First-principles data

Ba4 Ga6 O12 S1 [I-43m] | r2SCAN | per-atom electron population of the occupied Ba(5p) states: 5.9 | VBM-referenced center of mass of the occupied Ba 5p partial DOS: -11.13 eV | per-atom electron population of the occupied Ga(4s) states: 0.5 | VBM-referenced center of mass of the occupied Ga 4s partial DOS: -6.16 eV | per-atom electron population of the occupied Ga(4p) states: 0.8 | VBM-referenced center of mass of the occupied Ga 4p partial DOS: -3.62 eV
AgZn2 [C2/m] | r2SCAN | reflectivity at 450 nm: 70 % | reflectivity at 550 nm: 63 % | reflectivity at 633 nm: 66 % | reflectivity at 650 nm: 68 %
Li5CrCl8 [Cmmm] | r²SCAN+U | per-atom electron population of the occupied Cr(3d) states: 4.5 | VBM-referenced center of mass of the occupied Cr 3d partial DOS: -1.86 eV | per-atom electron population of the occupied Cl(3p) states: 5.6 | VBM-referenced center of mass of the occupied Cl 3p partial DOS: -1.60 eV
Pt2 Y4 Zn1 [R-3m] | r2SCAN | ratio of absorption cross-section to particle volume for a small sphere suspended in water at wavelengths of 400 to 700 nm: 31 μm²/μm³ | ratio of absorption cross-section to particle volume for a small sphere suspended in water at wavelengths of 700 to 1350 nm: 6.6 μm²/μm³
Co5 Pd1 Sc6 [Cmmm] | r2SCAN | atomic volume: 16.0 Å3/atom
In3 Se1 [Imma] | r²SCAN+rVV10 | hyperbolic bandwidth: 0.00 eV | average interband ε₂ between 800 and 2500 nm: 37
CaFeTi(PO4)3 [R3c] | r²SCAN+U | principal EFG component Vzz at the Ti site: -0.146 ×10²¹ V/m² | EFG asymmetry (Ti): 0.00 | magnitude of CQ(Ti): 0.871 MHz | frequency of the uppermost Ti NQR line: 0.187 MHz | principal EFG component Vzz at the P site: 1.78 ×10²¹ V/m² | EFG asymmetry (P): 0.83
Fr2RbScI6 [Fm-3m] | r²SCAN+rVV10 shifted to the HSE06 gap | absorption threshold for vertical transitions at α = 10 μm⁻¹: 3.98 eV | direct absorption coefficient at 589 nm: 0.00 per μm | ideal solar cell efficiency for a 0.5 μm thick absorber with direct absorption only: 0.4 %